Calculated properties

The point defect v(Y) in Y3InO6 [R-3, #148] was studied in r2SCAN with HSE06 band edges, where its E(+2/+1) - E_VBM equals 0.90 eV, its E_CBM - E(+2/+1) equals 4.30 eV, its E(+1/0) - E_VBM equals 1.13 eV, its donor ionization energy (+1/0) equals 4.07 eV, its E(−2/−3) - E_VBM equals 2.29 eV and its E_CBM - E(−2/−3) equals 2.91 eV.